BaMgAl3 in I-4m2 | r²SCAN | elastic constant C33: 87.33 GPa | elastic constant C44: 47.86 GPa | Poisson's ratio (Hill average): 0.200 | longitudinal speed of sound in a polycrystal: 5.483 km/s | transverse speed of sound in a polycrystal: 3.358 km/s | elastic Debye temperature: 376.8 K
ordered In0.25Al0.75As0.75P0.25 in Amm2, +4.5% shear strain between [100] and [001] | HSE | calculated smallest direct gap: 1.757 eV | median energy of the optical transitions: 5.210 eV | energy relative to the unstrained cell: 7.833 meV/atom | shear stress: 2.373 GPa
PdNiGe2 in P2_1/m, at 6 GPa | r²SCAN | density of states within about 0.2 eV of the Fermi level: 0.307 states/eV per atom
FeN3O3Br in P63mc, at 1 GPa | MGGAC (remark: doubtful) | mean electron mass: 6.03 electron masses
HfNiGe in P4/nmm, on the lattice of TaNiGe | r²SCAN | density of states within about 0.2 eV of the Fermi level: 0.472 states/eV per atom
VS2H in R3m, +3% uniaxial strain along [1-100] | HSE06+D3 | calculated band gap: 1.63 eV
CoAlF6 in R-3, on the lattice of IrAlF6 | optB88-vdW | density of states within about 0.2 eV of the Fermi level: 0.850 states/eV per atom | spin polarisation near the Fermi level: -100 % | largest spin moment on one atom: 3.116 μB
Ba2ScNbO6 in Amm2, -4.5% biaxial strain in the (010) plane, other dimensions held | GGA-PBEsol | energy relative to the unstrained cell: 70.34 meV/atom | mean in-plane stress, positive in tension: -19.92 GPa
CaCo2Ge2 in I4/mmm | r²SCAN | energy of formation: -0.41 eV per atom
Ca4Ni4AlCd in Pmmm, on the lattice of Ca4Pt4AlCd | r²SCAN (remark: doubtful) | density of states within about 0.2 eV of the Fermi level: 0.518 states/eV per atom
C8H6Se2 in P2_1/c, on the lattice of C8H6S2 | r2SCAN+D3(BJ) | calculated band gap: 2.39 eV
LaVSe4 in I4_1/a | AM05 | volume: 26.6 Å³ per atom
TlNiGaF6 in P312 | HSE | mean electron mass: 2.97 electron masses
Mg2Ru3O8 in C2/m | DFT-LDA | net moment: 0.05 μB per atom
YScGe in I4/mmm | r²SCAN | energy of formation: -0.86 eV per atom
Sn2TiO4 in P4_2/mbc | mBEEF | mean electron mass: 1.35 electron masses